Calculated properties

| compound | space group | functional | nearest-neighbour bond length d(Pd–S) [Å] | nearest-neighbour bond length d(Er–S) [Å] |
|---|---|---|---|---|
| ErPd3S4 | Pm-3n, no. 223 | DFT (r2SCAN) | 2.35 | 2.88 |